Task: estimate the PBEsol result for CdAg₂SiS₃Te (space group Cm) (+2.4% biaxial strain in the (001) plane, other dimensions held).
Answer: mean electron effective mass 0.12 electron masses

Task: estimate the r²SCAN+D3(BJ) result for C₂₆H₁₈Se₂ (space group P1̄) (at 2 GPa) (remark: doubtful).
Answer: mean electron effective mass 6.34 electron masses

Q: What does rVV10 give for CH₈N₄O₄S (space group P1̄) (remark: doubtful)?
A: The mean electron effective mass is 5.02 electron masses.

Q: What does sX-LDA give for Ba2LuBiO6 (space group C2/m)?
A: The mean electron effective mass is 0.35 electron masses.

Q: What does PBEsol give for TiAg₃NaTe₄ (space group P4̄3m)?
A: The mean electron effective mass is 1.49 electron masses.

Task: estimate the revTPSS result for SnAg₂Rb₂Se₄ (space group C222).
Answer: mean electron effective mass 0.24 electron masses

Q: What does GLLB-SC give for CdCN₂ (space group R3̄m) (-2.4% biaxial strain in the (0001) plane, other dimensions held)?
A: The mean electron effective mass is 0.74 electron masses.

Task: estimate the r2SCAN result for Ga₂Zn₃CdAg₂S₈ (space group P1).
Answer: mean electron effective mass 0.18 electron masses

Q: What does LDA give for In₂O₃ (space group Pbcn) (+2.4% shear strain between [001] and [010])?
A: The mean electron effective mass is 0.14 electron masses.
Experimentally, unstrained In2O3 (cubic, Ia-3) has an electron mass of 0.3 m_e.

Q: What does PBEsol give for ordered PbSe₀.₆Te₀.₄ (space group C2/m) (at 1.5 GPa) (remark: doubtful: the gap is so narrow that the bands may be inverted)?
A: The mean electron effective mass is 0.11 electron masses.

Q: What does HSE06 give for ThOF2 (space group Pmmn)?
A: The mean electron effective mass is 1.96 electron masses.

Q: What does r2SCAN give for Na₆K₃SbAs₂O₁₂ (space group I222)?
A: The mean electron effective mass is 0.54 electron masses.

Q: What does r2SCAN give for S (space group Cmcm) (at 6 GPa)?
A: The mean electron effective mass is 0.47 electron masses.

Q: What does HSE06 give for NbAu₃SeTe₃ (space group R3m) (remark: doubtful)?
A: The mean electron effective mass is 1.05 electron masses.

Task: estimate the PBEsol result for Ga₂Se₃ (space group P6₁).
Answer: mean electron effective mass 0.12 electron masses

Q: What does HSE06 give for Ga₂ZnSe₄ (space group Fd3̄m)?
A: The mean electron effective mass is 0.08 electron masses.

Q: What does MGGAC give for TiCd₆O₈ (space group Fm3̄m)?
A: The mean electron effective mass is 0.24 electron masses.

Task: estimate the r2SCAN result for Zn₄MgSe₂Te₃ (space group R3m).
Answer: mean electron effective mass 0.14 electron masses

Task: estimate the PBEsol result for ordered GeTe₀.₅S₁.₅ (space group C2) (+1% uniaxial strain along [010]).
Answer: mean electron effective mass 0.56 electron masses

Task: estimate the PBEsol result for Ca2Ti2SnO8 (space group C2/m) (-3% uniaxial strain along [001]) (remark: doubtful).
Answer: mean electron effective mass 2.30 electron masses

Task: estimate the TM result for C10H18 (space group P21/c) (at 0.5 GPa) (remark: doubtful).
Answer: mean electron effective mass 1.79 electron masses

Q: What does PBEsol give for Zn₄MgSe₄Te (space group Imm2)?
A: The mean electron effective mass is 0.10 electron masses.

Task: estimate the MS-B86bl result for ZnBa₃As₂O (space group P4/mmm).
Answer: mean electron effective mass 0.50 electron masses

Task: estimate the TASK result for WTe₂ (space group P6̄m2).
Answer: mean electron effective mass 0.47 electron masses

Q: What does LDA give for GeSe₂ (space group P4₁2₁2)?
A: The mean electron effective mass is 0.57 electron masses.

Q: What does mTASK give for C₆H₄S₄ (space group P2₁/c) (at 4.5 GPa)?
A: The mean electron effective mass is 0.91 electron masses.

Q: What does HSE06 give for In₂CaTe₄ (space group I422)?
A: The mean electron effective mass is 0.23 electron masses.

Q: What does PBEsol give for Be₄Mg₂Se₃Te₃ (space group P3m1)?
A: The mean electron effective mass is 0.37 electron masses.

Q: What does PBEsol give for AlCdAgTe₃ (space group Cm) (+1.6% biaxial strain in the (001) plane)?
A: The mean electron effective mass is 0.08 electron masses.

Task: estimate the PBEsol result for Pb₅S₂SeTe₂ (space group I4mm) (+1.6% biaxial strain in the (110) plane).
Answer: mean electron effective mass 0.74 electron masses

Q: What does HSE06+D3 give for C10H4Cl2N4S4 (space group P21/c) (remark: doubtful)?
A: The mean electron effective mass is 0.90 electron masses.

Task: estimate the HSE06 result for In4Al2P5As (space group P3m1).
Answer: mean electron effective mass 0.12 electron masses